Calculated properties

r2SCAN+rVV10 run on β-ZrF4(-111), reaction ZrBr* + 3 F* → Zr vacancy + ZrF3Br(g) at a top Zr atom (originally bonded to 6 F), 1.80 nm² cell (remark: not checked against measurements) finished: etch product desorption energy = 2.66 eV
r2SCAN+rVV10 run on adsorbate-free α-Al2O3(0001), reaction Al(CF3COO)3* + 3 H* (on O) → Al vacancy holding 3 H + Al(CF3COO)3(g) at a top Al atom (originally bonded to 3 O), cell area 1.37 nm² (remark: not checked against measurements; a state may be metastable) finished: etch product desorption energy = 6.12 eV
rev-vdW-DF2//r2SCAN+rVV10 run on (100)-oriented β-ZrF4 surface, reaction ZrBr2* + 2 F* → Zr vacancy + ZrF2Br2(g) at a top Zr atom (originally bonded to 6 F), cell area 1.54 nm² (remark: not checked against measurements; a state may be metastable) finished: etch product desorption energy = 2.31 eV
ωB97M-V//r2SCAN+rVV10 run on fluorinated (-111) surface of monoclinic HfO2 with 18.3 F atoms per nm², reaction Hf(NMe2)* + 3 F* → Hf vacancy + HfF3(NMe2)(g) at a top Hf atom (originally bonded to already come out onto the surface, 6.3 Å from its site, and has 6 F), rebuilt surface, 1.31 nm² simulation cell (remark: not checked against measurements; the surface has many rebuilt forms, and lower ones may exist; the surface is metastable, as it has a lower form) finished: etch product desorption energy = 3.10 eV
rev-vdW-DF2//r2SCAN+rVV10 run on α-AlF3(01-12) + 1 AlF3, reaction Al(C2H5)3* → Al(C2H5)3(g) at the added Al atom (originally bonded to 5 F), cell area 1.92 nm² (remark: not checked against measurements; a state may be metastable) finished: etch product desorption energy = 1.92 eV
r2SCAN+rVV10 run on fluorinated (111) facet of bixbyite In2O3 carrying 3.4 F per square nanometre, reaction In(CH3)2* + F* → In vacancy + InF(CH3)2(g) at a top In atom (originally bonded to 3 O and 3 F), cell area 1.78 nm² (remark: not checked against measurements; a state may be metastable) finished: etch product desorption energy = 2.53 eV
RPBE//r2SCAN+rVV10 run on fluorinated β-Ga2O3(010), θ(F) = 11.6 nm⁻², reaction Ga(Me2amd)2* + F* → Ga vacancy + GaF(Me2amd)2(g) (Me2amd = N,N'-dimethylacetamidinate) at a top Ga atom (originally bonded to 3 F and 2 O), cell area 1.37 nm² (remark: not checked against measurements; a state may be metastable; the surface is metastable, as it has a lower form) finished: etch product desorption energy = 1.06 eV
ωB97M-V//r2SCAN+rVV10 run on NiCl2(10-14) with a single NiCl2 unit added, reaction Ni(PEt3)* + 2 Cl* → NiCl2(PEt3)(g) at the added Ni atom (originally bonded to 4 Cl), cell area 1.44 nm² (remark: not checked against measurements; a structure isn't fully relaxed; another spin state is close in energy) finished: etch product desorption energy = 2.47 eV
HSE06-D3(BJ)//r2SCAN+rVV10 run on HfF4(100) with a single HfF4 unit added, reaction Hf(TMEDA)* + 4 F* → HfF4(TMEDA)(g) (TMEDA = tetramethylethylenediamine) at the added Hf atom (originally bonded to 6 F), cell area 1.52 nm² (remark: not checked against measurements) finished: etch product desorption energy = 2.49 eV
HSE06-D3(BJ)//r2SCAN+rVV10 run on InF3(01-12), reaction In(CH3)* + 2 F* → In vacancy + InF2(CH3)(g) at a top In atom (originally bonded to 6 F), 1.17 nm² cell (remark: not checked against measurements) finished: etch product desorption energy = 3.69 eV
RPBE//r2SCAN+rVV10 run on (100) AgCl surface, reaction Ag(PMe3)2* + Cl* → Ag vacancy + AgCl(PMe3)2(g) at a top Ag atom (originally bonded to 4 Cl), cell area 1.81 nm² (remark: not checked against measurements; a state is an ion pair, not a neutral adsorbed molecule; a state may be metastable; the whole slab distorted, so it may not be the real surface) finished: etch product desorption energy = -0.09 eV
ωB97M-V//r2SCAN+rVV10 run on (111) CaF2 surface, reaction Ca(NH3)* + 2 F* → Ca vacancy + CaF2(NH3)(g) at a top Ca atom (originally bonded to 7 F), cell area 1.52 nm² (remark: not checked against measurements) finished: etch product desorption energy = 6.29 eV
ωB97M-V//r2SCAN+rVV10 run on fluorinated ZnO(10-10) in the wurtzite structure, 11.9×10¹⁴ F/cm², reaction Zn(NH3)* + 2 F* → Zn vacancy + ZnF2(NH3)(g) at a top Zn atom (originally bonded to 4 F and 1 O), cell area 1.34 nm² (remark: not checked against measurements; the surface is metastable, as it has a lower form) finished: etch product desorption energy = 2.81 eV
RPBE//r2SCAN+rVV10 run on δ-ZnCl2(100), reaction Zn(OCH3)* + Cl* → Zn vacancy + ZnCl(OCH3)(g) at a top Zn atom (originally bonded to 4 Cl), 1.82 nm² cell (remark: not checked against measurements) finished: etch product desorption energy = 1.43 eV
r2SCAN+rVV10 run on (10-10) LaCl3 surface, reaction La(OiPr)2* + Cl* → La vacancy + LaCl(OiPr)2(g) at a top La atom (originally bonded to 8 Cl), cell area 1.96 nm² (remark: not checked against measurements) finished: etch product desorption energy = 5.14 eV
HSE06-D3(BJ)//r2SCAN+rVV10 run on (10-14) MgCl2 surface, reaction Mg(OiPr)2* → Mg vacancy + Mg(OiPr)2(g) at a top Mg atom (originally bonded to 5 Cl), cell area 1.56 nm² (remark: not checked against measurements) finished: etch product desorption energy = 4.50 eV
ωB97M-V//r2SCAN+rVV10 run on (110) MgF2 surface, reaction Mg(py)* + 2 F* → Mg vacancy + MgF2(py)(g) (py = pyridine) at a top Mg atom (originally bonded to 5 F), cell area 1.58 nm² (remark: not checked against measurements) finished: etch product desorption energy = 6.01 eV